Computed values

We ran r²SCAN+D3(BJ)-ATM on Cs5CuSb2 in R-3m and found that its direction-averaged hole mass mh (harmonic mean) is 0.907 m_e.

When monoclinic ordered Li2ZrSe1.5S1.5 in Cm, No. 8 is calculated with PBEsol, the heat of formation is -1.37 eV/atom.